Calculated properties

According to mBJ, CrLaO3 in R-3c (ε_biax = -1.5% in the (10-10) plane) (remark: doubtful) has an effective mass of electrons of 1.52 m0.
According to PBEsol, Mg2K3F7 in I4/mmm has an effective mass of electrons of 0.56 m0.